According to harmonic transition-state theory on RPBE//rev-vdW-DF2, the reaction TaCp(CO)4* → Ta(cyclo[CCHCHCHCH])(CO)4* + H* on Si-terminated TaSi2(10-12) (remark: the surface itself rearranges) has a log10(k<sub>rev</sub>/s⁻¹) at 300 °C, per site at unit coverages of 3.3 and a log₁₀ of the surface reaction probability per collision from the gas phase at 300 °C of -25.2.

At the RPBE//r2SCAN+rVV10 level, the reaction H* + H* → H2(g) (recombinative desorption) at the two atoms of one dimer (Si-H and Ge-H) on Si(001)-(2×1):Cl surface, apart from the reacting sites (2.36 nm² surface cell) (remark: not checked against measurements; other bonds change too; the surface rearranged as it relaxed) shows a ΔE to the non-interacting products (reaction energy) of 1.39 eV, an energy of reaction to the adsorbed products (desorption not included) of 1.42 eV and a desorption energy of the gaseous product of -0.03 eV.

At the r2SCAN+rVV10 level, (0001)-oriented wurtzite AlN between shorted (110)-oriented tantalum electrodes (8 cation planes thick, bcc Ta strained to fit the film, abrupt single-domain model, at the interface that the polarization points toward) (remark: not checked against measurements) shows a number of contacts per unit area between film Al and electrode Ta atoms of 36.0 per nm², a shortest contact distance between film Al and electrode Ta atoms of 2.90 Å and an average Al–Ta contact length (Al in the film, Ta in the electrode) of 3.07 Å.

According to r2SCAN+rVV10, germanium-doped zinc blende Al<sub>0.75</sub>Sc<sub>0.25</sub>N, 6.25% of cation sites, with vacancy compensation on 2.08% of cation sites (fully relaxed, single Al<sub>32</sub>Sc<sub>12</sub>Ge<sub>3</sub>N<sub>48</sub> SQS) has an ECN(Al) of 4.0, a mean bond length at Al sites of 1.905 Å, an ECN(Sc) of 3.9, a mean bond length at Sc sites of 2.064 Å, an ECN(Ge) of 3.9 and a mean bond length at Ge sites of 1.869 Å.

According to r2SCAN+rVV10, the reaction C4H12NSi* + H2 → C4H13NSi + H* at a full inhibitor layer of bis(dimethylamino)dimethylsilane (bound by SiMe2(NMe2)2 + H* → SiC4H12N* + C2H7N; 1.8 per nm²) on amorphous Al<sub>2</sub>O<sub>3</sub> with 7.2 OH/nm² (1.11 nm² supercell) (remark: one patch of a glass that a learned potential made; the slab has a lower form) has a H-O distance of the bond formed in the reaction, in the product geometry of 0.96 Å.

At the HSE level, interstitial Ni in wurtzite cadmium selenide (remark: a lower state may be missing; a charge may not be stable; this method missed its lab check on levels) shows a ZPL energy for electron capture by the +2 charge state of 1.42 eV.

At the GGA-PBEsol level, CuMg<sub>2</sub> (space group Fddd) (r2SCAN-relaxed structure, a < b < c) shows an average Fermi velocity of 9.18 ×10⁵ m/s.

At the HSE level, P on O's site in β-Ga2O3 (space group C2/m) (charge +2, spin 1/2, on the O site with 3 Ga at a mean 1.91 Å, about C1 symmetry, nucleus: Ga with 3 O at 1.80 to 1.85 Å and 1 P at 2.24 Å, 2.24 Å from the atom with the most spin) (remark: this charge is never the stable one) shows a ⁶⁹Ga quadrupolar coupling constant C<sub>Q</sub> of 17.4 MHz, an EFG asymmetry parameter η of 0.86, a net unpaired spin inside the atomic Voronoi polyhedron of 0.009 electrons, a net s-electron spin within the atom's projector augmented-wave sphere of -0.002 electrons, a p-projected spin magnetization within the atom's PAW sphere of -0.002 electrons and an integrated d spin density inside the atomic PAW sphere of 0.005 electrons.

According to PBEsol on HSE06 geometries, the vacancy-Cl pair (V<sub>C</sub>–Cl<sub>C</sub>) in 4H-silicon carbide (4H polytype, charge +2, spin 1/2, on the quasi-cubic site of C and the quasi-cubic site of C, about C1 symmetry, nucleus: Si with 4 C at 1.88 to 1.89 Å, 6.25 Å from the atom with the most spin) has a net unpaired spin inside the atomic Voronoi polyhedron of 0.014 electrons.

At the r²SCAN level, an O atom (bonded to 1 In, 1 Ga and 1 Zn; 3.75 Å from the defect) at an O vacancy (charge +2; the missing O was bonded to 3 Ga; nearest metals Ga at 2.3 Å, Ga at 2.6 Å, Ga at 2.8 Å, Ga at 2.8 Å and Zn at 2.9 Å) in amorphous In-Ga-Zn oxide (In:Ga:Zn = 1:3:2) (remark: such values missed their lab check; a learned potential made the glass) shows an oxygen-17 quadrupolar coupling C_Q of 5.11 MHz and an EFG asymmetry parameter η of 0.86.

At the r2SCAN-D4//ωB97X-D3(BJ) level, the SH⁺ + V(SH)<sub>2</sub> + 2e⁻ fragmentation channel of gas-phase V(SH)<sub>3</sub> under electron impact (remark: not checked against measurements) shows a thermodynamic threshold energy at 0 K of 13.54 eV.

At the a collision-limit estimate on ωB97M(2)//PBE0-D3(BJ) level, the gas-phase reaction Mo(O)H4 → Mo(O)H3 + H (remark: not checked against measurements; a structure keeps a stray imaginary mode) shows a log10(k∞,max/s⁻¹) at 200 °C of -11.5, a log10(k∞,max/s⁻¹) at 300 °C of -6.4 and a log10(k∞,max/s⁻¹) at 400 °C of -2.9.

According to r2SCAN-D4//ωB97X-D3(BJ), the gas-phase dissociative electron attachment e⁻ + SiMe2Br2 → SiMeBr2 + CH3⁻ (remark: not checked against measurements) has a thermodynamic threshold energy at 0 K of 3.69 eV.

At the HSE level, a Si self-interstitial in α-quartz silica (space group P3<sub>2</sub>21) (charge +1, spin 1/2, about C1 symmetry, nucleus: O with 2 Si at 1.59 to 1.60 Å, part of the defect, 3.18 Å from the atom with the most spin) (remark: the state is in doubt) shows a p-projected spin magnetization within the atom's PAW sphere of 0.009 electrons.

According to r2SCAN+rVV10 on rev-vdW-DF2 geometries, an ordered monolayer of the phosphonic acid C4H11O3P (R-PO(OH)2 → RPO3H* + ½ H2, R = butyl) on clean Ru(0001) single-crystal surface (remark: not checked against measurements; a small difference, which magnifies errors) has a differential reaction energy per molecule from 3.17 to 3.97 molecules/nm² (negative = favorable) of -2.6 eV and a differential reaction energy per molecule from 3.97 to 4.54 molecules/nm² (negative = favorable) of -3.2 eV.

According to r2SCAN + transition-state theory with r2SCAN vibrations, a Si vacancy in CaSi (calcium monosilicide) (space group Cmcm) (remark: this method missed its lab check on diffusion in compounds; a lower path may exist; uses lower magnetic states in which it wasn't relaxed) has a log10 of the defect diffusion coefficient along the a axis in cm²/s at 300 °C of -30.7.

According to r²SCAN, W on Hf's site in HfZrO4 (space group Pc) (net spin 1 μB at charge -3 and 0 μB at charge -4) (remark: a lower electronic state was found; one charge would lose its carrier to a band; such energies were too low in their lab check) has a vertical optical transition energy for electron ionization at q = -4 of 1.00 eV.

At the RPBE//r2SCAN+rVV10 level, the etch step *AlF + *F → AlF2(g) (the Al is an adatom, and takes F from the terrace) on RuAl(110), terrace coverage 9.0 F/nm² (1.00 nm² surface cell) (remark: not checked against measurements; its electronic state is in doubt; r2SCAN+rVV10's magnetism here may be an artefact; the open-shell product is less sure) shows an overall activation barrier including product desorption (maximum energy increase from any state to a subsequent one) of 2.12 eV.

At the DFT-LDA level, wurtzite AlN containing 8.33 at.% erbium relative to total cations (no applied stress, one quasirandom Al<sub>44</sub>Er<sub>4</sub>N<sub>48</sub> supercell, single-domain homogeneous reversal by way of the h-BN-type structure) (remark: the same calculation in r2SCAN+rVV10 missed its lab check; real films switch at far lower fields) shows a forward intrinsic coercive field (maximum-slope estimate from the switching path) of 24.8 MV/cm and a backward-switching intrinsic E<sub>c</sub>, from the steepest gradient of the energy–polarization path of 24.8 MV/cm.

At the RPBE+D4 level, diffusion of the Sc vacancy along the coincidence interface of Al3Sc(111) with two sheets of graphene (graphene strained by 1.8% and 1.8% to fit a 3:16 surface-cell match at 30° rotation) (remark: the same calculation in r2SCAN missed its lab check; an idealized interface) shows an E<sub>segr</sub> vs the same defect in bulk Al<sub>3</sub>Sc (<0 = bound) of 0.00 eV.

At the rev-vdW-DF2 level, Cu(111) with adsorbed C<sub>6</sub>H<sub>6</sub> (remark: this method missed its lab check on binding energies) shows a G<sub>ads</sub> (harmonic), 10 Pa, 200 °C of 0.52 eV, a G<sub>ads</sub> (harmonic), 10 Pa, 300 °C of 0.73 eV and a G<sub>ads</sub> (harmonic), 10 Pa, 400 °C of 0.94 eV.

According to r2SCAN-D4//ωB97X-D3(BJ), the reactant complex of the gas-phase oxidative addition Ir(acac)(CO) + H2 → IrH2(acac)(CO) (singlet; acac: acetylacetonate) (remark: not checked against measurements) has a ΔH_298 with respect to the isolated reactants of -1.2 kJ mol⁻¹.

At the rev-vdW-DF2 level, the band of the scissor of PH2 bonded to Si (one mode per cell) at the reacting site after the step PH3(g) → PH2* + H* (at an adatom and the nearest rest atom (bare Si and bare Si)) on clean Si(111)-2×2 with adatoms (cell area 1.5 nm²) (remark: not checked against measurements; the product may have lower forms) shows an out-of-plane IR intensity per cell of 1.6 km/mol.

According to HSE06 + transition-state theory with r2SCAN prefactors, hydrogen interstitial defect in a-In-Ga-O, In/Ga = 1/5 (remark: a learned potential made the glass; the activation energy is too high, to judge by measurements) has a standard deviation over samples of the activation energy of the defect's diffusivity at charge +1, 100 to 400 °C of 0.15 eV.

At the DFT-LDA level, wurtzite Al<sub>0.75</sub>Sc<sub>0.25</sub>N containing 16.7 at.% gadolinium relative to total cations (fully relaxed, single Al<sub>28</sub>Sc<sub>12</sub>Gd<sub>8</sub>N<sub>48</sub> SQS, single domain) (remark: not checked against measurements) shows a piezoelectric stress constant e33 of 2.64 C/m2, a piezoelectric stress constant e31 of -0.77 C/m2, a piezoelectric stress constant e15 of -0.35 C/m2 and a piezoelectric modulus e<sub>31</sub>,f of a laterally clamped film of -2.63 C/m2.

According to optB88-vdW//rev-vdW-DF2, the reaction Al(EtCp)Cl2* → Al(EtCp)Cl* + Cl* on Al/Ir-terminated IrAl(110) (remark: this method puts whole depositions too far uphill) has a reaction energy at infinite separation of the adsorbed species of 0.09 eV.

At the r2SCAN + T-matrix and Boltzmann transport level, a H atom occupying an O lattice site in monoclinic hafnia (space group P2<sub>1</sub>/c) (1×10²⁰ defects per cm³ of charge +1 on 3-coordinated O sites, excluding scattering by free carriers, axes a, b, c in order of increasing length) (remark: this method missed its lab check on dopants that give free carriers; the defect's scattering is probably a little low; the host's anharmonic force constants fit less well than usual) shows a κ<sub>ph</sub> (∥ a, 300 K) of 12.2 W/mK, a κ<sub>ph</sub> (∥ b, T = 300 K) of 13.4 W/mK and a κ<sub>ph</sub> (⊥ ab, T = 300 K) of 10.4 W/mK.

According to PW6B95-D3(BJ)//ωB97X-D3(BJ), the gas-phase addition VOCl3 + SiH4 → V(SiH3)(OH)Cl3 (remark: not checked against measurements) has an activation enthalpy ΔH‡ at 298 K for the singlet pathway from isolated reactants of 159.3 kJ mol⁻¹.

According to r2SCAN + Boltzmann transport with a constant relaxation time, Pd<sub>2</sub>Y<sub>3</sub> (space group R-3) (r²SCAN geometry) (remark: this method missed its lab check on Hall coefficients for a constant mean free path; a lower, magnetic state may exist) has an ordinary Hall coefficient R<sub>0</sub> at 295 K in a weak field parallel to a (negative for electron-like carriers) of -4.17 ×10⁻¹⁰ m³/C, an ordinary Hall resistivity per unit field ρ<sub>H</sub>/B at 295 K for weak B along c (negative for electron-like conduction) of -0.364 ×10⁻¹⁰ m³/C and a low-field ordinary Hall constant at 295 K, averaged over field directions (positive if hole-like) of -2.90 ×10⁻¹⁰ m³/C.

At the ωB97M-V//ωB97X-D3(BJ) level, the polar dissociation of an isolated GeClBr<sub>3</sub> molecule to GeClBr<sub>2</sub>⁺ and Br⁻ by electron impact (remark: not checked against measurements) shows a thermodynamic threshold energy at 0 K of 8.02 eV.

According to transition-state theory on r2SCAN+rVV10, one H2O molecule in a-Al<sub>2</sub>SiO<sub>5</sub> (remark: not checked against measurements; a learned potential made the glass; for the intact gas, which may also react with the glass; uncertain by an order of magnitude or more; a real film may be far more permeable; in some cells a lower path may be missing, or one of the path's saddles is unconfirmed, so the barrier may be too low) has a log10 permeability in mol/(m s Pa) at 200 °C (dilute-gas limit, median of 5 cells) of -25.7, a log10 permeability in mol/(m s Pa) at 400 °C (dilute-gas limit, median of 5 cells) of -22.9 and a log10 permeability in mol/(m s Pa) at 900 °C (dilute-gas limit, median of 5 cells) of -20.0.

According to DD-r2SCAN, a Co atom occupying a Si lattice site in sinoite (disilicon dinitride oxide) (most favourable atomic arrangement for each defect charge) (remark: not checked against measurements) has a defect relaxation volume for q = 0 of 6.0 Å³.